transition-state theory on rev-vdW-DF2//r2SCAN+rVV10 gives the reaction Ru(chd)(CO)3 → RuC9H8O3* (in which its C bonds to the surface's N; Ru(chd)(CO)3 = tricarbonyl(1,3-cyclohexadiene)ruthenium) on clean (100) surface of TiN (in-plane cell area 1.16 nm², pressure of the gas 10 Pa) (remark: this method missed its lab check on sticking probabilities; a structure isn't fully relaxed; the product can fall back, so it assumes a further step that takes 1 s; with estimated vibrations) a common logarithm of the net per-site reaction rate in s⁻¹ at 150 °C, competition from other reactions ignored of -2.6, a common logarithm of the net per-site reaction rate in s⁻¹ at 250 °C, competition from other reactions ignored of -5.1, a common logarithm of the net per-site reaction rate in s⁻¹ at 350 °C, competition from other reactions ignored of -6.7 and a common logarithm of the net per-site reaction rate in s⁻¹ at 450 °C, competition from other reactions ignored of -7.8. transition-state theory on optB88-vdW//r2SCAN+rVV10 gives the reaction SiH2I2 → SiHI2* + H* at a full inhibitor layer of aniline (bound by aniline → C6H6N* + ½ H2; 5.4 per nm²), less one molecule per cell, on bare Cu(111) slab (in-plane cell area 1.48 nm², pressure of the gas 10 Pa) (remark: not checked against measurements; assumes that the H is carried off; from a constrained structure, not a true saddle; the top may be a constrained point on the way into the layer; with estimated vibrations) a common logarithm of the net per-site reaction rate in s⁻¹ at 250 °C, competition from other reactions ignored of -4.0, a common logarithm of the net per-site reaction rate in s⁻¹ at 400 °C, competition from other reactions ignored of -3.4 and a common logarithm of the net per-site reaction rate in s⁻¹ at 550 °C, competition from other reactions ignored of -2.9. transition-state theory on HSE06-D3(BJ)//r2SCAN+rVV10 gives the reaction O-[C3H9Si]* + HfCp2Cl2 → O-Hf(C5H5)2Cl* + [C3H9Si]Cl (HfCp2Cl2 = dichlorobis(cyclopentadienyl)hafnium) at a full inhibitor layer of (dimethylamino)trimethylsilane (bound by SiMe3(NMe2) + H* → SiC3H9* + C2H7N; 2.5 per nm²) on amorphous HfO2 with 6.7 OH per nm² (1.19 nm² cell, gas at 10 Pa) (remark: not checked against measurements; a higher saddle may lie on the way; an unconfirmed saddle; one patch of a glass that a learned potential made; with estimated vibrations) a common logarithm of the net per-site reaction rate in s⁻¹ at 150 °C, competition from other reactions ignored of -31.1, a common logarithm of the net per-site reaction rate in s⁻¹ at 250 °C, competition from other reactions ignored of -25.2 and a common logarithm of the net per-site reaction rate in s⁻¹ at 350 °C, competition from other reactions ignored of -21.2. transition-state theory on HSE06-D3(BJ)//r2SCAN+rVV10 gives the reaction Mo(MeCp)(CO)2(NO) → Mo(MeCp)(CO)(NO)* + CO (Mo(MeCp)(CO)2(NO) = dicarbonyl(methylcyclopentadienyl)(nitrosyl)molybdenum) at a full inhibitor layer of bis(dimethylamino)dimethylsilane (bound by SiMe2(NMe2)2 + H* → SiC4H12N* + C2H7N; 1.8 per nm²), less one molecule per cell, on amorphous Al2O3 with 7.2 OH per nm² (1.11 nm² cell, gas at 10 Pa) (remark: not checked against measurements; an unconfirmed saddle; one patch of a glass that a learned potential made; the slab has a lower form; with estimated vibrations) a common logarithm of the net per-site reaction rate in s⁻¹ at 150 °C, competition from other reactions ignored of -6.4, a common logarithm of the net per-site reaction rate in s⁻¹ at 250 °C, competition from other reactions ignored of -5.6 and a common logarithm of the net per-site reaction rate in s⁻¹ at 350 °C, competition from other reactions ignored of -5.1. transition-state theory on rev-vdW-DF2//r2SCAN+rVV10 predicts that the reaction N-H* + Ru(tmm)(CO)3 → N-Ru(CO)3(tmm·H)* (Ru(tmm)(CO)3 = tricarbonyl(trimethylenemethane)ruthenium) at a full inhibitor layer of CF3COOH (bound by CF3COOH + NH2* → C2O2F3* + NH3; 3.4 per nm²), less one molecule per cell, on amorphous Si₃N₄ film surface with NH₂ and NH site densities of 4.3 and 4.3 nm⁻², respectively (in-plane cell area 1.16 nm², pressure of the gas 10 Pa) (remark: not checked against measurements; from a constrained structure, not a true saddle; its edge-sharing tetrahedra may be unusually reactive; one patch of a glass that a learned potential made; the product can fall back, so it assumes a further step that takes 1 s; the slab has a lower form; the true top may be higher; with estimated vibrations) has a common logarithm of the net per-site reaction rate in s⁻¹ at 150 °C, competition from other reactions ignored of -16.1, a common logarithm of the net per-site reaction rate in s⁻¹ at 250 °C, competition from other reactions ignored of -15.6 and a common logarithm of the net per-site reaction rate in s⁻¹ at 350 °C, competition from other reactions ignored of -15.3. transition-state theory on optB88-vdW//r2SCAN+rVV10 predicts that the reaction MoO2Cl2 → MoOCl2* + O* at a full inhibitor layer of acetic acid (bound by AcOH → C2H3O* + O* + ½ H2; 3.9 per nm²) on bare Mo(110) (1.54 nm² cell, gas at 10 Pa) (remark: not checked against measurements; its electronic state is in doubt; the product can fall back, so it assumes a further step that takes 1 s; with estimated vibrations) has a common logarithm of the net per-site reaction rate in s⁻¹ at 250 °C, competition from other reactions ignored of 4.1, a common logarithm of the net per-site reaction rate in s⁻¹ at 400 °C, competition from other reactions ignored of 2.8 and a common logarithm of the net per-site reaction rate in s⁻¹ at 550 °C, competition from other reactions ignored of -0.2. transition-state theory on optB88-vdW//r2SCAN+rVV10 predicts that the reaction Si-H* + PCl3 → Si-Cl* + PHCl2 on Si(110):H with one Si–H bond per top-layer atom (in-plane cell area 1.25 nm², pressure of the gas 10 Pa) (remark: r2SCAN+rVV10 missed its lab check on sticking probabilities) has a common logarithm of the net per-site reaction rate in s⁻¹ at 150 °C, competition from other reactions ignored of -17.5, a common logarithm of the net per-site reaction rate in s⁻¹ at 250 °C, competition from other reactions ignored of -14.1, a common logarithm of the net per-site reaction rate in s⁻¹ at 350 °C, competition from other reactions ignored of -11.8 and a common logarithm of the net per-site reaction rate in s⁻¹ at 450 °C, competition from other reactions ignored of -10.1. transition-state theory on r2SCAN+rVV10 predicts that the reaction Hf(MeCp)2Me(OMe) → C14H19HfO* + H* (by C-H scission; Hf(MeCp)2Me(OMe) = methoxo(methyl)bis(methylcyclopentadienyl)hafnium) at a full inhibitor layer of acetic acid (bound by AcOH → C2H3O2* + ½ H2; 7.4 per nm²) on bare W(110) (1.48 nm² cell, gas at 10 Pa) (remark: not checked against measurements; from a constrained structure, not a true saddle; the final products' energy is unknown; the inhibitors move aside, over an unknown barrier; with estimated vibrations) has a common logarithm of the net per-site reaction rate in s⁻¹ at 150 °C, competition from other reactions ignored of -51.3, a common logarithm of the net per-site reaction rate in s⁻¹ at 250 °C, competition from other reactions ignored of -42.4 and a common logarithm of the net per-site reaction rate in s⁻¹ at 350 °C, competition from other reactions ignored of -36.2. transition-state theory on rev-vdW-DF2//r2SCAN+rVV10 predicts that the reaction O-H* + WF6 → O-WF5* + HF at a full inhibitor layer of acetic acid (bound by AcOH + OH* → C2H3O2* + H2O; 3.4 per nm²), less one molecule per cell, on amorphous SiO₂ with 4.1 OH/nm² (in-plane cell area 1.45 nm², pressure of the gas 10 Pa) (remark: not checked against measurements; one patch of a glass that a learned potential made; the slab has a lower form; with estimated vibrations) has a common logarithm of the net per-site reaction rate in s⁻¹ at 250 °C, competition from other reactions ignored of -5.9, a common logarithm of the net per-site reaction rate in s⁻¹ at 400 °C, competition from other reactions ignored of -4.5 and a common logarithm of the net per-site reaction rate in s⁻¹ at 550 °C, competition from other reactions ignored of -3.6. transition-state theory on r2SCAN+rVV10 gives the reaction Ru(PhEt)(Et-chd·H)* + H2 → RuH(PhEt)(Et-chd·H)* + H* (with that H on an atom that held the fragment) on O-Ru(PhEt)(Et-chd·H)* on a-TiO₂ (4.1 OH per nm²), formed by reaction of Ru(PhEt)(Et-chd) with O-H* (in-plane cell area 1.46 nm², pressure of the gas 10 Pa) (remark: not checked against measurements; a by-product's leaving isn't counted; a lower path may exist; a product has no bond to the surface, and might desorb; one patch of a glass that a learned potential made; other bonds change too; the precursor's own reaction is doubtful; the product can fall back, so it assumes a further step that takes 1 s; with estimated vibrations) a common logarithm of the net per-site reaction rate in s⁻¹ at 150 °C, competition from other reactions ignored of -10.4, a common logarithm of the net per-site reaction rate in s⁻¹ at 250 °C, competition from other reactions ignored of -8.7, a common logarithm of the net per-site reaction rate in s⁻¹ at 350 °C, competition from other reactions ignored of -8.9 and a common logarithm of the net per-site reaction rate in s⁻¹ at 450 °C, competition from other reactions ignored of -9.1. transition-state theory on rev-vdW-DF2//r2SCAN+rVV10 predicts that the reaction MoF6 → MoF5* + F* (opening one of the surface's Si-N bonds) on amorphous Si2N2O with 1.7 NH2, 3.4 OH and 3.4 NH per nm² (1.18 nm² cell, gas at 10 Pa) (remark: this method missed its lab check on sticking probabilities; a higher saddle may lie on the way; includes a surface proton's move; its edge-sharing tetrahedra may be unusually reactive; one patch of a glass that a learned potential made; the slab has a lower form; with estimated vibrations) has a common logarithm of the net per-site reaction rate in s⁻¹ at 150 °C, competition from other reactions ignored of -8.0, a common logarithm of the net per-site reaction rate in s⁻¹ at 250 °C, competition from other reactions ignored of -6.8, a common logarithm of the net per-site reaction rate in s⁻¹ at 350 °C, competition from other reactions ignored of -5.9 and a common logarithm of the net per-site reaction rate in s⁻¹ at 450 °C, competition from other reactions ignored of -5.6. transition-state theory on rev-vdW-DF2//r2SCAN+rVV10 predicts that the reaction Hf(NO3)4 → HfN4O12* (with its ring open) at a full inhibitor layer of acetylacetone (enol) (bound by Hacac → C5H7O2* + ½ H2; 2.5 per nm²) on bare Ru(0001) (1.57 nm² cell, gas at 10 Pa) (remark: not checked against measurements; from a constrained structure, not a true saddle; the adsorbed precursor is ionized, so this holds only at about one per cell; the inhibitors move aside, over an unknown barrier; the rate leaves out the wait in a deeper state, so may be far too fast; the top may be a constrained point on the way into the layer; with estimated vibrations) has a common logarithm of the net per-site reaction rate in s⁻¹ at 150 °C, competition from other reactions ignored of -2.5, a common logarithm of the net per-site reaction rate in s⁻¹ at 250 °C, competition from other reactions ignored of -2.4 and a common logarithm of the net per-site reaction rate in s⁻¹ at 350 °C, competition from other reactions ignored of -2.3. transition-state theory on ωB97M-V//r2SCAN+rVV10 predicts that the reaction N-H* + MoO2Br2 → N-MoOBr2(OH)* on NH₂/NH₃-terminated AlN(0001), with NH₂ on 3/4 and NH₃ on 1/4 of the topmost Al atoms (in-plane cell area 1.00 nm², pressure of the gas 10 Pa) (remark: r2SCAN+rVV10 missed its lab check on sticking probabilities; a lower path may exist; a proton moves first, over the path's highest saddle; includes a surface proton's move; other bonds change too; the polar slab has an unscreened field; the product can fall back, so it assumes a further step that takes 1 s; with estimated vibrations) has a common logarithm of the net per-site reaction rate in s⁻¹ at 150 °C, competition from other reactions ignored of -2.5, a common logarithm of the net per-site reaction rate in s⁻¹ at 250 °C, competition from other reactions ignored of -4.7, a common logarithm of the net per-site reaction rate in s⁻¹ at 350 °C, competition from other reactions ignored of -6.3 and a common logarithm of the net per-site reaction rate in s⁻¹ at 450 °C, competition from other reactions ignored of -7.4. transition-state theory on r2SCAN+rVV10 predicts that the reaction C3H9Si* + H2O → C3H10Si + OH* at a full inhibitor layer of (dimethylamino)trimethylsilane (bound by SiMe3(NMe2) → SiC3H9* + C2H6N*; 1.3 per nm²) on bare C54-TiSi2(001) (1.57 nm² cell, gas at 10 Pa) (remark: this method missed its lab check on layers' densities and losses; the slab has a lower form; with estimated vibrations) has a common logarithm of the net per-site reaction rate in s⁻¹ at 150 °C, competition from other reactions ignored of 3.1, a common logarithm of the net per-site reaction rate in s⁻¹ at 250 °C, competition from other reactions ignored of 2.7, a common logarithm of the net per-site reaction rate in s⁻¹ at 350 °C, competition from other reactions ignored of 2.5 and a common logarithm of the net per-site reaction rate in s⁻¹ at 450 °C, competition from other reactions ignored of 2.3. transition-state theory on HSE06-D3(BJ)//r2SCAN+rVV10 gives the reaction [C4H8O]H* + Hf(NMe2)4 → [C4H8O]Hf(NMe2)3* + HNMe2 (Hf(NMe2)4 = tetrakis(dimethylamido)hafnium) at a full inhibitor layer of butanal (bound by butanal + H* → C4H9O*; 3.0 per nm²) on hydroxylated m-ZrO₂(1̄11) with 4.5 bridging OH/nm² (in-plane cell area 1.33 nm², pressure of the gas 10 Pa) (remark: not checked against measurements; from a constrained structure, not a true saddle; the top may be a constrained point on the way into the layer; with estimated vibrations) a common logarithm of the net per-site reaction rate in s⁻¹ at 150 °C, competition from other reactions ignored of -7.7, a common logarithm of the net per-site reaction rate in s⁻¹ at 250 °C, competition from other reactions ignored of -7.6 and a common logarithm of the net per-site reaction rate in s⁻¹ at 350 °C, competition from other reactions ignored of -7.6. transition-state theory on HSE06-D3(BJ)//r2SCAN+rVV10 predicts that the reaction O-H* + Ru(EtCp)2 → O-Ru(EtCp)* + EtCpH (Ru(EtCp)2 = bis(ethylcyclopentadienyl)ruthenium) on Cu₂O(100) slab with 5.6 bridge-bonded OH per nm² (native Cu oxide model) (in-plane cell area 1.43 nm², pressure of the gas 10 Pa) (remark: r2SCAN+rVV10 missed its lab check on sticking probabilities; with estimated vibrations) has a common logarithm of the net per-site reaction rate in s⁻¹ at 150 °C, competition from other reactions ignored of -18.9, a common logarithm of the net per-site reaction rate in s⁻¹ at 250 °C, competition from other reactions ignored of -14.7, a common logarithm of the net per-site reaction rate in s⁻¹ at 350 °C, competition from other reactions ignored of -12.1 and a common logarithm of the net per-site reaction rate in s⁻¹ at 450 °C, competition from other reactions ignored of -10.3. transition-state theory on r2SCAN+rVV10 predicts that the reaction OH* + BuSH → SBu* + H2O (BuSH = butanethiol) on native cobalt oxide, modelled as wurtzite CoO(0001) with 5.7 bridging OH/nm² (in-plane cell area 1.40 nm², pressure of the gas 10 Pa) (remark: this method missed its lab check on sticking probabilities; includes a rearrangement of the surface) has a common logarithm of the net per-site reaction rate in s⁻¹ at 150 °C, competition from other reactions ignored of 4.4, a common logarithm of the net per-site reaction rate in s⁻¹ at 250 °C, competition from other reactions ignored of 4.4, a common logarithm of the net per-site reaction rate in s⁻¹ at 350 °C, competition from other reactions ignored of 4.3 and a common logarithm of the net per-site reaction rate in s⁻¹ at 450 °C, competition from other reactions ignored of 4.3.